Simulation summary

HSE06-D3(BJ)//r²SCAN+rVV10 with a ωB97M-V cluster correction run on (2×1)-reconstructed Si₀.₅Ge₀.₅(100) surface with each dimer atom terminated by one hydrogen atom, etch step (*Si)SiH3 + *Ge-H → *Si + *Ge + SiH4(g) (SiH4 leaving, with a neighbour's H; once the site has reacted with 2 H2), Si center with initial d(Si–H) = 1.48, 1.48, 1.49 Å and d(Si–Si) = 2.35 Å, breaking the 2.35 Å bond, cell area 1.22 nm² (remark: r2SCAN+rVV10 missed its lab check on barriers; may include the relief of strain in an etched pit; one random arrangement of the alloy) finished: reverse activation energy relative to the adsorbed products = 0.31 eV
RPBE run on O vacancy near the amorphous HfO₂/amorphous SiO₂ interface, 2.0 Å into the amorphous HfO2 from interface 1, total charge 0, reaction: among the atoms of the O vacancy + H2, a step that breaks Hf-H, Hf-O, Hf-H, Hf-O, Hf-O and Hf-H and forms Hf-O, Hf-H, Hf-O, Hf-O, Hf-O, Hf-O, Hf-H, Hf-H and O-Si (remark: one path at one site in one model; a more direct path may be much lower; may include a change elsewhere in the stack; a doubtful saddle; no saddle lies above both ends; not checked against measurements) finished: E_TS − E_FS = 1.33 eV
RPBE//r²SCAN+rVV10 run on stepped Si(001)-(2×1) with nonrebonded SB steps, H-terminated except at the reaction site, reaction SiH2CH3* + H* → SiH2* + CH4(g) (elimination from an adsorbed fragment; the group's CH3 leaves with the other site's H) at two neighbouring atoms of a step's edge (Si-SiH2CH3 and Si-H), 4.73 nm² supercell (remark: not checked against measurements; the path's product lies well above the lowest) finished: reverse activation energy from the adsorbed products = 1.07 eV
r2SCAN run on a Si dangling bond (backed by three O) near the interface of SiO2 on the polar faces of 4H-SiC, 4.6 Å into the amorphous SiO2 from interface 1, the Si face, (0001), of 4H-SiC against SiO2, total charge 0, reaction: Si-H + NH3 → Si-NH2 + H2 (remark: one path at one site in one model; an end point may not be fully relaxed; not checked against measurements) finished: E_TS − E_FS = 2.37 eV